- La2Pd2Cd (#127), (201) slab: r²SCAN+rVV10 surface energy 1.10 J/m^2
- ThB2C (#166), (11-23) slab: r²SCAN+rVV10 surface energy 2.04 J/m^2
- NbFeSb (F-43m), (331) surface, no spin: r²SCAN+rVV10 (remark: may be polar) surface energy 2.50 J/m^2
- Cs2SnO3 (#63), (311) slab: vdW-DF-cx surface energy 0.49 J/m^2
- RbRhPtPb2 (#119), (001) slab: DFT-PBE surface energy 0.23 J/m^2
- BaLaAu2 (#225), (211) slab: DFT-PBE surface energy 0.54 J/m^2
- CaGa4 (#12), (010) slab: DFT (r2SCAN) surface energy 0.70 J/m^2
- L13 Pt3Cu, (010) slab: DFT (r2SCAN) surface energy 2.01 J/m^2
- Ba2InN (#11), (10-1) slab, another cut: r²SCAN+rVV10 surface energy 0.57 J/m^2
- Ba2Pd2In (#71), (011) slab: DFT (r2SCAN) surface energy 0.51 J/m^2
- hexagonal close-packed Re, (10-11) slab: DFT-PBE surface energy 3.35 J/m^2
- BaPbSi2O6 (#4), (011) slab: r²SCAN+rVV10 surface energy 0.78 J/m^2